First-principles data

Pr-doped monoclinic ZrO$_2$ (P21/c) with Pr on 18.8% of cation sites and charge-compensating vacancies on 4.69% of O sites, zero pressure, one Zr$_{26}$Pr$_6$O$_{61}$ SQS / r2SCAN+rVV10 / ECN of Pr 6.6 / mean bond length at Pr sites 2.376 Å / ECN of Zr 6.3 / mean bond length at Zr sites 2.134 Å / ECN of O 3.2 / mean bond length at O sites 2.157 Å